Computed values

r²SCAN gives the (20-1) Cu2In2S6Si surface [Cc] (terminated by a half layer of S, with S beneath) a work function φ of 5.71 eV.

r²SCAN gives the (001) Al4RuSc5 surface [P4/mmm] (Sc-terminated, with Ru beneath) a work function φ of 3.03 eV.

r²SCAN predicts that the (001) surface of Er3FeSi3 [C2/m] (ending in ErSi over ErSi) has a work function φ of 3.12 eV.

r²SCAN predicts that the (111) surface of La4MgCo [F-43m] (ending in Mg3Co over 3 La) has a work function φ of 2.74 eV.

r²SCAN gives the (100) Co6FeMn surface [Amm2] (FeCo3-terminated, with MnCo3 beneath) a work function φ of 4.85 eV.

r²SCAN predicts that the (100) Ca2Ga4Ir3Pd surface [P-4m2] (CaIr2Ga2-terminated, with CaIrPdGa2 beneath) has a work function φ of 4.08 eV.

r²SCAN gives the (001) AsNbSi surface [P4/nmm] (As-terminated, with Nb beneath) a work function φ of 5.16 eV.

r²SCAN predicts that the (011) Mn5PtTi6 surface [Immm] (Ti-terminated, with Mn beneath) has a work function φ of 3.58 eV.

r²SCAN gives the (111) Heusler CrRu2Sn surface (terminated by a half layer of Ru, with Sn beneath) a work function φ of 4.25 eV.

r²SCAN predicts that the (101) P2Rh5Sc2 surface [P4/mmm] (terminated by a half layer of Rh, with Sc, P, 2 Rh and ScRh beneath) has a work function φ of 4.16 eV.

r2SCAN+rVV10 gives the (01-12) La3NZn surface [R-3c] (La-terminated, with N beneath) a work function φ of 2.81 eV.

r2SCAN+rVV10 predicts that the (100) As3La4 surface [I-43d] (terminated by 2 La, with 2 As beneath) has a work function φ of 2.70 eV.

r²SCAN gives the (100) S8V7 surface [P-1] (terminated by 2 S, with 4 V, 2 S, 2 S and 2 V beneath) a work function φ of 4.58 eV.

r²SCAN predicts that the (201) InLa2Rh2 surface [P4/mbm] (Rh-terminated, with La beneath) has a work function φ of 3.18 eV.

r²SCAN predicts that the (100) Ca2CoRhSn4 surface [Amm2] (Sn-terminated, with CaRh beneath) has a work function φ of 4.11 eV.

r²SCAN predicts that the (11-20) AgAsCa surface [P-62m] (terminated by a half layer of Ca, with Ag beneath) has a work function φ of 3.15 eV.